DFT results

* OH-functionalized amorphous SiO₂ (4.1 groups/nm²), reaction O-H* + O-Zr(OH)3* → (O)2Zr(OH)2* + H2O (condensation; following O-H* + ZrCl4 → O-ZrCl3* + HCl and then O-ZrCl3* + H2O → O-ZrCl2(OH)* + HCl and then O-ZrCl2(OH)* + H2O → O-ZrCl(OH)2* + HCl and then O-ZrCl(OH)2* + H2O → O-Zr(OH)3* + HCl; the grafted Zr is bonded to one O and one OH of the surface), 1.45 nm² cell: r2SCAN+rVV10 (remark: may be largely strain; one patch of a glass that a learned potential made) change in zero-point energy on reaction to the separated products -0.11 eV
* a-In-Ga-O (cation ratio In:Ga = 2:1), H atom (neighbours Ga at 1.57 Å (which has 3 O), In at 2.28 Å (5 O); nearest O at 2.60 and 2.72 Å) at an O vacancy holding one H (charge -1; as H on metal; the missing O was bonded to 2 In and 2 Ga; nearest metals In at 1.9 Å, Ga at 1.9 Å, Ga at 2.1 Å, In at 2.6 Å and Ga at 3.5 Å): r2SCAN (remark: such values missed their lab check, which had only other elements; a learned potential made the glass; metals trap two of the electrons, and in HSE06 such forms are almost never as stable as charge +1) nuclear quadrupole coupling constant C_Q of ²H 0.080 MHz, electric field gradient asymmetry parameter 0.12
* HfO₂/SiO₂ on strained Si₀.₅Ge₀.₅(001) with the in-plane lattice constant of Si, O atom (bonded to 2 Si at 1.65 to 1.66 Å with an angle of 160°; 2.8 Å from the defect's centre; 2.4 Å into the amorphous SiO2 from the Si0.5Ge0.5/SiO2 interface at the channel's upper face) at a Si dangling bond (backed by one Ge, one O and one Si) with added OH (charge 0; 0.2 Å into the amorphous SiO2 from the Si0.5Ge0.5/SiO2 interface at the channel's upper face) in a stack: HSE06 (remark: one small model of the interface; the alloy is an ordered stand-in) O IAO charge (ground state) -0.91 e
* Ta₂C [P3̄m1], vacancy-mediated migration of vanadium, on Ta's site, paired with a vacancy of Ta: optB86b-vdW on r2SCAN geometries (remark: not checked against measurements) solute–vacancy binding energy (positive = attractive) 0.08 eV
* Mo [Im3̄m], cleavage through a sheet of Bi on Mo sites in the (100) plane, 2.52 Bi per nm² or 1 per 4 primitive cells of the plane, neutral cell, cut between atomic planes 1.58 Å apart: PBEsol on rescaled r2SCAN geometries (remark: not checked against measurements; may be of another magnetic state) ideal work of separation to form two relaxed surfaces 5.27 J m-2
* zinc-blende GaAs [F-43m], Ga on As's site next to Si on As's site, charge 0, spin 1/2, about C1 symmetry, nucleus: Ga with 3 Ga at 2.39 to 2.52 Å, part of the defect and with the most spin: PBEsol on HSE06 geometries (remark: sensitive to the k-mesh) spin density integrated over the atom's Voronoi cell 0.171 electrons
* clean Si(001)-(2×1) surface, gain peak (mostly the Ge-H stretch of GeH bonded to three Si) in the infrared difference spectrum (after less before, reacting groups only, field normal to the surface, 20 cm-1 line width) of the step H2O(g) → OH* + H* (at neighbouring atoms of two dimers in one row (bare Ge and bare Ge)), 2.4 nm² cell: r2SCAN+rVV10 (remark: the product may have lower forms) vibrational frequency in the harmonic approximation 2100 cm⁻¹
* 4H-SiC [P63mc], B on C's site next to Cl on C's site, 4H polytype, charge -2, on the C site with 4 Si at 1.88 to 1.90 Å and the C site with 4 Si at 1.89 Å: r2SCAN Bader partial charge q on one silicon atom lying 1.3 Å from the defect center 2.50 e, 2-atom average of the Si net atomic charge (Bader) at 2.5 Å from the defect center 2.57 e, Bader partial charge q on one silicon atom lying 2.7 Å from the defect center 2.72 e, Bader partial charge q on one carbon atom lying 2.7 Å from the defect center -2.81 e, Bader partial charge q on one silicon atom lying 3.0 Å from the defect center 1.93 e, Bader partial charge q on one silicon atom lying 3.3 Å from the defect center 2.56 e
* rutile GeO₂ (P42/mnm) containing 1.5×10²¹ cm⁻³ substitutional Ce on Ge sites (4.17% site fraction), periodic array of neutral dopants, at the undoped r2SCAN lattice, site symmetry mmm, no spin-orbit coupling: TASK on r2SCAN geometries (remark: not checked against measurements; another form is close in energy, and other methods may prefer it) free-carrier-to-dopant ratio n_free/N_dop (carriers in host bands) 0.00
* bare Ag(111), ordered monolayer of the sulfonic acid C6H6O3S (R-SO3H → RSO3* + ½ H2, R = phenyl), 3.97 molecules per nm², 2 per cell: optB88-vdW on rev-vdW-DF2 geometries (remark: not checked against measurements) per-molecule reaction energy ΔEr (from the uncoated surface and gaseous reactant, ΔEr < 0 favorable) -1.38 eV
* rutile GeO2 [P42/mnm], Cd on Ge's site, charge 0, spin 1, about D2h symmetry, nucleus: Ge with 6 O at 1.84 to 1.91 Å, 3.48 Å from the atom with the most spin, mean of 4 alike: r2SCAN on HSE06 geometries ⁷³Ge quadrupolar coupling constant 24.3 MHz, spin density integrated over the atom's Voronoi cell 0.000 electrons
* amorphous 4:1:1 indium-gallium-zinc oxide, O atom (bonded to 2 In and 1 Zn; 3.34 Å from the defect) at an O vacancy (charge +2; the missing O was bonded to 2 In and 1 Zn; nearest metals In at 2.3 Å, Zn at 2.4 Å, In at 2.6 Å, Zn at 2.9 Å and In at 3.1 Å): HSE06 on r2SCAN geometries (remark: such values missed their lab check; a learned potential made the glass) ¹⁷O NMR quadrupolar coupling parameter C_Q 6.26 MHz
* first transition state in the aqueous cleavage of the Si-Ge bond of SiH-Ge at a corner of a ten-atom cage cut from silicon and capped with H, as on a (111) face, with Si elsewhere (a cluster model of SiGe) by HF, 3 further explicit waters, etchant at 1 mol/L, associative path; at this point: Si-F forms and H transfer: B3LYP-D4/C-PCM internuclear distance of the scissile Si–Ge bond to the leaving group 2.625 Å, magnitude of the imaginary frequency ν‡ 84 cm⁻¹, internuclear distance of the nascent Si–F bond 1.831 Å, ∠(incoming group···central atom–leaving group) 178 °
* gas-phase proton-transfer reaction SiH₂Cl₂ + CH₃C(O)OH → SiHCl₂OC(CH₃)(O) + H₂: ωB97X-D3(BJ) ΔS‡ (298 K, 1 bar, singlet path, vs. separated reactants) -172.3 J/(mol K), ZPE contribution to ΔH‡ relative to the separated reactants on the singlet surface -3.6 kJ mol⁻¹
* Fe5 cluster adsorbed on clean TiC(100), lowest flat-lying form: r2SCAN+rVV10 (remark: its magnetic state differs between methods) shortest intracluster Fe–Fe distance 2.30 Å, shortest interatomic distance to C in the surface 1.87 Å, net Bader charge of the cluster 0.91 e, μ_spin(cluster), Hirshfeld 15.5 μ_B, metal–support adhesion energy of the whole cluster, with the free cluster held in its adsorbed shape (positive if bound) 10.77 eV
* the reaction AlH(CH3)2Cl* + NiCl* → AlH(CH3)Cl* + Ni(CH3)Cl* on Al-terminated NiAl(100): optB88-vdW//rev-vdW-DF2 (remark: the same calculation in rev-vdW-DF2 missed its lab check; a bond is so stretched that an adsorbate may be little more than its pieces) E_act vs. separately adsorbed reactants 0.55 eV
* hydroxylated α-Al₂O₃(0001) (15.3 bridging OH nm⁻²), reaction O-H* + SiH3Cl → O-SiH3* + HCl (first ligand exchange), 1.37 nm² cell: transition-state theory on rev-vdW-DF2//r2SCAN+rVV10 (remark: r2SCAN+rVV10 missed its lab check on barriers) log10 reaction rate (s⁻¹ per free site, from the gas, 1 Torr, 100 °C) -3.1, log10 reaction rate (s⁻¹ per free site, from the gas, 1 Torr, 200 °C) -2.2, log10 reaction rate (s⁻¹ per free site, from the gas, 1 Torr, 300 °C) -1.5, log10 reaction rate (s⁻¹ per free site, from the gas, 1 Torr, 400 °C) -1.1, log10 surface reaction rate constant (s⁻¹, from the adsorbed state, 100 °C) 2.9, log10 surface reaction rate constant (s⁻¹, from the adsorbed state, 200 °C) 4.8
* non-polar orthorhombic (Pbcn) Hf0.75Zr0.25O2 with Ba on 3.12% of the cation sites and compensating vacancies on 1.56% of the O sites, stress-free, one quasi-random Hf23Zr8BaO63 cell: r2SCAN (remark: not checked against measurements) calculated electronic band gap (counting any defect levels) 4.45 eV
* [Sr(C₃H₂O₄)(OH)(H₂O)₅]- (solvent: water), roughly dodecahedral, singlet, ligand bound by 2 carboxyl O; ligand, in any protonation state: malonate: ωB97M-V/SMD//B3LYP-D4 with 12 explicit outer waters net IAO charge on the outer-sphere waters -0.32 e
* aqueous Al(OH)₂(H₂O)-AsH₂ + HCl reaction (Al–As cleavage, AlAs cluster model), 3 further explicit waters, etchant at 1 mol/L, its parts already together, an alternative to the lowest path found, a path on which the metal first binds the new group: ωB97M-V/SMD//B3LYP-D4 (remark: this method missed its lab check; the metal has fewer neighbors than in many solids, so may react far more easily than its film; the metal may hold too few waters; ωB97M-V's barriers on metals are below measured ones) effective activation Gibbs energy at 25 °C (maximum rise above the lowest preceding minimum, reactants included) 52.9 kJ mol⁻¹
* an interstitial O2 molecule in amorphous Ga-Zn oxide (Ga:Zn = 1:1), charge -2, as a peroxide ion, with O bonded to Zn at 1.98 Å, Zn at 1.98 Å, and O bonded to Zn at 2.01 Å, Zn at 2.03 Å, Zn at 2.48 Å: r2SCAN (remark: a learned potential made the glass) bond length d(O-O) 1.495 Å, harmonic frequency of the defect's highest localized mode with the host clamped 857 cm⁻¹, average Bader charge of those O atoms -0.71 e
* interstitial H near the interface of Si₃N₄ with Al₀.₂₅Ga₀.₇₅N of either polarity, 2.0 Å into the amorphous Si3N4 from interface 2, the N face, (000-1), of Al0.25Ga0.75N against Si3N4, bonded to 1 N at charge +1, bonded to 1 N at charge -1: HSE06 (remark: one site in one model; the defect moves or rebonds away from this site; the H stays a proton, with its electrons on the stack's own atoms) total spin magnetisation in charge state -1 0.00 μ_B, closest-neighbor bond length of the H atom, to N, charge state -1 1.005 Å, IAO partial charge on H (charge state -1) 0.31 e
* rearranged form of bare β-Ga2O3(010), then modified (O replaced by 2 F: 0.7 per nm²), recoil ejection of GaF from the surface, kick along the outward normal to the group GaF as a whole with ligands that it shared with its neighbours, which has 3 Ga-O and 1 F-Ga bonds to the surface and whose Ga lies 0.53 Å below the highest atom, 1.37 nm² cell at 0 K, one trajectory after a recoil of 16.23 eV: r2SCAN molecular dynamics restoring force on the GaF group at t = 9.01 fs 5.75 eV/Å, restoring force on the GaF group at t = 19.04 fs 6.31 eV/Å, restoring force on the GaF group at t = 29.08 fs 4.76 eV/Å, restoring force on the GaF group at t = 41.99 fs 2.66 eV/Å, restoring force on the GaF group at t = 55.82 fs 2.30 eV/Å, restoring force on the GaF group at t = 71.67 fs 1.57 eV/Å
* planar-constrained hexagonal h-GaN with 8.33% of the cations replaced by Be and 8.33% by Ti, stress-free, one quasi-random Ga40Be4Ti4N48 cell: PBEsol (remark: not checked against measurements) a-axis length 3.276 Å, c-axis length 4.715 Å